Simulation summary

compound, space group, case, functional, remark, ΔE_sub [eV]
CaMg3C4O12, R32, "P incorporated on the O sublattice (site 2 of 3), 1 in 24", SCAN+rVV10, doubtful: it includes the strain energy of another functional's geometry, 7.15
ilmenite cadmium metastannate, -, "vanadium incorporated on the Sn sublattice, 1 in 8", MS1, doubtful: it includes the strain energy of another functional's geometry, -2.09